| Formula | Space group | Case | Functional | Mean atomic volume [Å^3/atom] |
|---|---|---|---|---|
| GaAlN2 | P4/nmm | -0.8% biaxial strain in the (001) plane | DFT-PBEsol | 8.8 |